DFT results

Within PET-OMAD-S (machine-learned potential), tetragonal Ga3Cd in #123 is found to have a shear modulus (VRH average) of 4.36 GPa, an E_Hill of 12.72 GPa, a Hill-averaged Poisson ratio of 0.458, a longitudinal sound speed in the polycrystalline material of 2.829 km s⁻¹, a S-wave velocity of the polycrystalline material of 0.788 km s⁻¹ and an elastic Debye temperature θ_D of 100.3 K.
Within r²SCAN, tetragonal ZnGa2In in #123 (using the InGa2Sn cell parameters) is found to have a lowest Γ-point phonon frequency excluding acoustic modes (imaginary reported as negative) of -39.38 cm⁻¹.
Within PBEsol, hexagonal AuNb4SiC2 in #187 is found to have an electronic density of states near the Fermi level (within about 0.2 eV) of 0.537 states/eV per atom, a shear modulus (VRH average) of 86.37 GPa, an E_Hill of 228.7 GPa, an elastic modulus C11 of 311.4 GPa, an elastic modulus C12 of 144.4 GPa and an elastic modulus C13 of 181.6 GPa.
Within PBEsol, rhombohedral GeSi4C5 in #160 (remark: doubtful) is found to have a κ_L along the c axis at room temperature of 108.0 W/(m·K).
Ba3Sc4O9 in R-3 was studied in PBEsol (remark: doubtful), where its hole eff. mass (directional harmonic avg.) equals 1.425 mₑ.
trigonal Al2NbHf3C2 in #156 was studied in HSE06, where its calculated band gap equals 0.00 eV.
monoclinic Sb2SO6 in #15 was studied in AK13, where its mean high-frequency relative permittivity equals 3.619 and its mean long-wavelength refractive index equals 1.902.
beta-beryllium oxide (-2% strain applied along the [110] axis) was studied in PET-MAD-S 1.6 (machine-learned potential), where its E_strain equals 3.091 meV per atom and its σ_uniaxial (tensile > 0) equals -6.979 GPa.